First-principles data

the product complex of the gas-phase reaction Hf(CH3O)3Cp + HOSiH2OSiH2OH → Hf(OSiH2OSiH2OH)(CH3O)2Cp + CH3OH (singlet; second reactant: a molecular model of a pair of neighbouring silanols; surface modeled: silica) was studied in PW6B95-D3(BJ)//ωB97X-D3(BJ) (remark: not checked against measurements), where its relative enthalpy at 298 K (vs. separated reactants) equals -98.2 kJ mol⁻¹.
the product complex of the gas-phase ligand exchange GaF3 + AlH3 → GaHF2 + AlH2F (singlet) was studied in PW6B95-D3(BJ)//ωB97X-D3(BJ) (remark: not checked against measurements), where its relative enthalpy at 298 K (vs. separated reactants) equals -315.8 kJ mol⁻¹.
Within PBE0-D3(BJ)//ωB97X-D3(BJ), the pre-reaction complex of the gas-phase insertion MoOCl3 + SiH2 → MoO(SiH2Cl)Cl2 (in the doublet electronic state) (remark: not checked against measurements) is found to have a relative enthalpy at 298 K (vs. separated reactants) of -73.9 kJ mol⁻¹.
the product complex of the gas-phase reaction Hf(CH3)2Cp2 + Si(O)(OSiH3)3 → Hf(CH2)(CH3)Cp2 + Si(OH)(OSiH3)3 (doublet; second reactant: a molecular model of a non-bridging oxygen, which is an Si-O radical; surface modeled: silica) was studied in PBE0-D3(BJ)//ωB97X-D3(BJ) (remark: not checked against measurements), where its relative enthalpy at 298 K (vs. separated reactants) equals -142.0 kJ mol⁻¹.
Within ωB97M-V//ωB97X-D3(BJ), the reactant complex of the gas-phase protolysis MoO2F2 + HCOOH → MoO2(HCOO)F + HF (singlet) (remark: not checked against measurements) is found to have a relative enthalpy at 298 K (vs. separated reactants) of -60.4 kJ mol⁻¹.
Within PBE0-D3(BJ)//ωB97X-D3(BJ), the pre-reactive complex for gas-phase ligand exchange between In(CH3)3 and Al(CH3)2Cl to form In(CH3)2Cl and Al(CH3)3 (S = 0) (remark: not checked against measurements) is found to have a relative enthalpy at 298 K (vs. separated reactants) of -67.8 kJ mol⁻¹.
Within PBE0-D3(BJ)//ωB97X-D3(BJ), the reactant-complex minimum on the gas-phase potential energy surface for the protolysis TiF4 + (CH3)3CNH2 → Ti((CH3)3CNH)F3 + HF (S = 0) (remark: not checked against measurements) is found to have a relative enthalpy at 298 K (vs. separated reactants) of -81.0 kJ mol⁻¹.
the reactant complex of the gas-phase oxidative addition Ru(C2H5)Cp(CO) + Si2H6 → Ru(C2H5)(SiH3)2Cp(CO) (S = 0) was studied in ωB97M-V//ωB97X-D3(BJ) (remark: not checked against measurements), where its relative enthalpy at 298 K (vs. separated reactants) equals -95.3 kJ mol⁻¹.
the pre-reaction complex for the gas-phase abstraction reaction RhCl3 + CH3 → RhCl2 + CH3Cl (in the doublet electronic state) was studied in PW6B95-D3(BJ)//ωB97X-D3(BJ) (remark: not checked against measurements; a ground state's spin is unsure), where its relative enthalpy at 298 K (vs. separated reactants) equals -213.9 kJ mol⁻¹.
an intermediate in the gas-phase ligand metathesis ScCl3 + SiH2Cl2 → ScHCl2 + SiHCl3 (spin multiplicity 1, containing both the breaking and the forming bonds) was studied in r2SCAN-D4//ωB97X-D3(BJ) (remark: not checked against measurements), where its relative enthalpy at 298 K (vs. separated reactants) equals 41.6 kJ mol⁻¹.
an intermediate in the gas-phase ligand metathesis AlCl3 + Al(CH3)3 → Al(CH3)Cl2 + Al(CH3)2Cl (spin multiplicity 1, containing both the breaking and the forming bonds) was studied in r2SCAN-D4//ωB97X-D3(BJ) (remark: not checked against measurements), where its relative enthalpy at 298 K (vs. separated reactants) equals -129.9 kJ mol⁻¹.
an intermediate in the gas-phase ligand metathesis TaF5 + BH3 → TaHF4 + BH2F (spin multiplicity 1, containing both the breaking and the forming bonds) was studied in r2SCAN-D4//ωB97X-D3(BJ) (remark: not checked against measurements), where its relative enthalpy at 298 K (vs. separated reactants) equals -63.3 kJ mol⁻¹.
Within PBE0-D3(BJ)//ωB97X-D3(BJ), the reactant complex (MoO2Br2 + SiF(OSiH3)3 → MoO(OSi(OSiH3)3)Br2F, gas phase) (singlet; second reactant: a molecular model of a fluoride; surface modeled: silica) (remark: not checked against measurements) is found to have a relative enthalpy at 298 K (vs. separated reactants) of -25.7 kJ mol⁻¹.
an intermediate of the gas-phase oxidative addition Ir(EtCp) + CH4 → IrH(EtCp)(CH3) (triplet state, old and new bonds both present) was studied in r2SCAN-D4//ωB97X-D3(BJ) (remark: not checked against measurements; strong spin-orbit coupling is left out), where its relative enthalpy at 298 K (vs. separated reactants) equals -76.8 kJ mol⁻¹.
Within r2SCAN-D4//ωB97X-D3(BJ), the pre-reactive complex for gas-phase ligand exchange between Nb(CH3)3Cl2 and AlH3 to form NbH(CH3)3Cl and AlH2Cl (S = 0) (remark: not checked against measurements) is found to have a relative enthalpy at 298 K (vs. separated reactants) of -69.8 kJ mol⁻¹.
Within PW6B95-D3(BJ)//ωB97X-D3(BJ), the reactant complex of the gas-phase ligand exchange MoO2F2 + AlH(CH3)2 → MoH(O)2F + Al(CH3)2F (singlet) (remark: not checked against measurements) is found to have a relative enthalpy at 298 K (vs. separated reactants) of -136.6 kJ mol⁻¹.